Task: estimate the PW91 result for the (110) surface of IrNi2Cu (Pmmm) (4.2 Å film).
Answer: surface energy per unit area 2.28 J/m2

Q: What does HSE06@PBE give for the (110) surface of zinc-blende CdSe (F-43m) (4.4 Å film)?
A: The ionization energy is 6.29 eV.
When CdSe (phase not stated) is measured, the ionisation energy is 6.62 eV (single crystal, (110) face, 1x1 surface).

Task: estimate the DFT (PBEsol) result for zinc-blende ZnSe (remark: doubtful).
Answer: static ε_r 10.4
As measured, it has a static permittivity of 9.2 (zincblende).

Q: What does LAK give for In_Si (site 1 of 2) in HfZrSi2O8 (I-4) (1 in 4)?
A: The total spin moment m_s of the cell is 1 μB and the maximum spin magnetic moment on a single atom is 0.105 μB.

Q: What does PBE+D3(BJ) give for V_Mo^{×} (site 2 of 2) in Mo2Ta2S7Se (P3m1) (36-atom cell, from the pure elements)?
A: The ΔE_f is 6.21 eV.

Task: estimate the DFT (PBEsol) result for the (10-10) surface of NiAs-type nickel monoantimonide (6.8 Å film).
Answer: mean density of states in a window of roughly ±0.2 eV centred on E_F 0.834 states/eV per atom

Q: What does DFT (PBE) give for the (100) surface of zirconium cobalt trihydride (Cmcm) (5.3 Å film)?
A: The mean density of states in a window of roughly ±0.2 eV centred on E_F is 0.445 states/eV per atom, the degree of spin polarisation around E_F is 5.16 % and the maximum spin magnetic moment on a single atom is 0.971 μB.

Q: What does DFT (PBEsol) give for Li8SiGeO8 (Amm2)?
A: The conduction-band effective mass is 0.64 m_0.

Q: What does HSE06@PBE give for the (110) surface of zinc-blende cadmium(II) telluride (F-43m) (14.0 Å film)?
A: The electron affinity χ is 3.93 eV.
Experimentally, CdTe (F-43m) has an electron affinity of 4.28 eV (p-type).

Task: estimate the DFT (PBEsol) result for aluminum orthoniobate (I-4m2) (remark: doubtful).
Answer: conduction-band effective mass 0.53 m_0

Q: What does PBE+D3(BJ) give for Cl_Se in PtSeTe (P3m1) (1 in 9)?
A: The mean density of states in a window of roughly ±0.4 eV centred on E_F is 0.353 states/eV per atom.

Task: estimate the DFT (LDA) result for BaSrTiSnO6 (F-43m) (remark: doubtful).
Answer: conduction-band effective mass 2.98 m_0